DFT results

1. gallium arsenide, substitutional Pd impurity at the Ga site, charge 0, spin 3/2, about Td symmetry, nucleus: As with 4 Ga at 2.45 to 2.46 Å, 10.12 Å from the atom with the most spin, mean of 12 alike: DD-PBE0 on HSE06 geometries (remark: the ground state is unsure; the isotropic part lacks core polarization) isotropic hyperfine coupling to arsenic-75 3.70 MHz, b(⁷⁵As) (anisotropic hf term, A∥ = a + 2b) 0.86 MHz